With r²SCAN+rVV10, we obtain for a surface N atom (bonded to H and Si, and to C of the adsorbate; 0.4 Å below the adsorbate-free surface's top heavy atom) beside reacted butanal (inserted into a surface Si-N bond) on Si3N4 (amorphous, 4.3 NH2 + 4.3 NH per nm²) (coverage 0.86 per nm²) (remark: one small patch, and a learned potential made the glass; the surface is metastable, as it has a lower form; other products may be lower) a bond length N-H of 1.01 Å, a bond length N-Si of 1.73 Å and a bond length N-C (to the adsorbate) of 1.43 Å.

Calculations on the reaction CH2C(C)CH* → CH2CC* + CH* on Al-terminated RuAl(100) precovered with 1.9 tmm per nm² (1.07 nm² cell, tmm: trimethylenemethane) with harmonic transition-state theory on r²SCAN+rVV10//rev-vdW-DF2 (remark: the same calculation in rev-vdW-DF2 missed its lab check on clean surfaces' barriers; the barrier may be far too high, as the path may not begin at the reactant's lowest pose) yield a log10 of the forward rate constant in s⁻¹ (200 °C) of 1.4, a log10 of the forward rate constant in s⁻¹ (300 °C) of 3.6, a log10 of the forward rate constant in s⁻¹ (400 °C) of 5.0 and a log10 of the backward rate constant in s⁻¹ (300 °C, per site at unit coverages) of 2.4.

With PBE0-D3(BJ)//ωB97X-D3(BJ), we obtain for the CrCl4⁻ + O dissociation channel of electron attachment to an isolated CrOCl4 molecule (remark: not checked against measurements) a thermochemical threshold energy at 0 K of -2.08 eV.

Calculations on a Si atom (bonded to 4 O at 1.61 to 1.64 Å; 3.3 Å from the defect's centre; 3.0 Å into the amorphous SiO2 from the interface) at interstitial H (charge +1; 4.5 Å into the amorphous SiO2 from the interface) in a stack of SiO2 on the (001) surface of Si0.75Ge0.25 constrained in plane to the silicon lattice with r²SCAN ΔSCF on HSE06 geometries (remark: atoms' shifts narrowly missed their lab check; one small model of the interface; the alloy is an ordered stand-in; the frozen core made Si's shifts 12% too large in test molecules; includes this model's interface dipole) yield a core-level Si 2p binding-energy shift (relative to the mean line inside the Si0.75Ge0.25 without the defect) of 5.06 eV.

Calculations on isolated Cu atom on free-standing monolayer 1H-MoS2 with one Re-for-Mo substitution with r²SCAN+rVV10 (remark: this method missed its lab check) yield a binding energy (at its deepest site, against the free atom, positive if bound) of 1.87 eV, an energy relative to the free atom (at the transition state for passing through) of 1.43 eV, an energy relative to bulk Cu (at its deepest site) of 2.26 eV, an energy relative to bulk Cu (at the transition state for passing through) of 5.57 eV, an energy relative to an adatom on the pristine sheet (at its deepest site) of -0.09 eV and an energy relative to an adatom on the pristine sheet (at the transition state for passing through) of 3.21 eV.

Calculations on C5H2F6O2(aq) (singlet, closed by a hydrogen bond from an acidic OH to another of its oxygens, protonated at carbonyl O; ligand, in any protonation state: hexafluoroacetylacetonate) with ωB97M-V/SMD//B3LYP-D4 with no outer waters yield an intrinsic atomic orbital charge on the most negative donor atom of -0.49 e and an intrinsic atomic orbital charge on the most positive H of 0.419 e.

Calculations on the reaction O-SiH2(NEt2)* + H → O-SiH(NEt2)* + H2 (hydrogen abstraction by a radical; following O-H* + SiH2(NEt2)2 → O-SiH2(NEt2)* + HNEt2; the grafted Si is bonded to one O of the surface) on α-cristobalite SiO2(101) with 4.9 single silanols per nm² (1.63 nm² cell) with r²SCAN+rVV10 (remark: not checked against measurements; no saddle was found) yield an activation barrier (from the start of the path) of 0.00 eV and an overall barrier (largest rise from any state to a later one, desorption included) of 0.05 eV.

Calculations on the hydrogen–vacancy complex (H_i–V_C) in 4H-silicon carbide (4H polytype, charge 0, Cs symmetry) with HSE06 at r²SCAN's lattice yield a bond length H-Si (the shortest at the defect, 96-site cell, one k-point) of 1.593 Å.